crystal; symmetry; method; result
tetragonal Ag2MgSiTe4; I-42m, No. 121; HSE06; "theoretical direct band gap 1.42 eV; theoretical band gap including spin-orbit coupling 1.20 eV"
Sr2GaSbO6; I4/m; r²SCAN; "ionisation energy of a hydrogen-like donor 17.2 meV; hydrogenic donor radius 23.7 angstrom; static dielectric constant for point-charge screening 17.5"